First-principles data

compound & space group & method & n(Ge 4p) per atom summed over filled states & centroid of the occupied Ge 4p PDOS (EF = 0) [eV] \\
\hline
Y₂CuGe₃ & Pmm2 & r2SCAN & 3.0 & -3.63 \\